Formula	Space group	Functional	Result
Heusler YAu2In	-	r2SCAN	average Bader charge of Y 1.78 e; average Bader charge of Au -1.10 e; average Bader charge of In 0.42 e
Au1 Ga1 La2 Rh1	P2_1/m	r2SCAN	average Bader charge of La 1.40 e; average Bader charge of Rh -1.30 e; average Bader charge of Au -1.48 e; average Bader charge of Ga -0.02 e
Cl2 Co2 O3 Se1	P2_1/m	r2SCAN+U+rVV10	average Bader charge of Co 1.37 e; average Bader charge of Se 2.11 e; average Bader charge of Cl -0.66 e; average Bader charge of O -1.18 e
Ba2 Ge1 Sn3 Zn4	P-4m2	r2SCAN	average Bader charge of Ba 1.25 e; average Bader charge of Zn -0.05 e; average Bader charge of Sn -0.57 e; average Bader charge of Ge -0.58 e
Ir1 Ni6 Pt1	P4/mmm	r2SCAN	average Bader charge of Ni 0.21 e; average Bader charge of Ir -0.55 e; average Bader charge of Pt -0.70 e
cubic perovskite AgZnF3	-	r2SCAN	average Bader charge of Ag 0.82 e; average Bader charge of Zn 1.52 e; average Bader charge of F -0.78 e
CaLaAuGa	F-43m	r2SCAN	average Bader charge of Ca 1.37 e; average Bader charge of La 1.39 e; average Bader charge of Au -1.54 e; average Bader charge of Ga -1.22 e
MgB7	Imma	r2SCAN	average Bader charge of Mg 1.70 e; average Bader charge of B -0.24 e